Simulation summary

Q: What does BEEF-vdW give for Hf₃Ti₅Co₄Au₄ (#8) (remark: doubtful: it includes the strain energy of another functional's geometry)?
A: The energy of mixing from Hf2CoAu and Ti2CoAu in the P21/m structure is 20.78 meV/atom.